First-principles data

WMoSe2Te2 (space group P3m1), V substituting for W, 1 in 4 by PBE+D3(BJ) -> computed widest DOS gap near the Fermi level E<sub>F</sub> 0.371 eV, computed highest occupied to lowest unoccupied eigenvalue gap 0.000 eV
Si3C2Ge (space group Imm2), (100) surface, 9.4 Å film by LDA -> computed direct gap E<sub>g</sub>,dir 0.525 eV
MoWTa₂P₄ (space group Amm2, #38) by PBE -> DOS near E<sub>F</sub> (about ±0.4 eV) 0.343 states/eV per atom
KNi2Se2 (space group I4/mmm), neutral Ni vacancy, 25-atom cell, from the pure elements by PBEsol -> defect formation energy 0.34 eV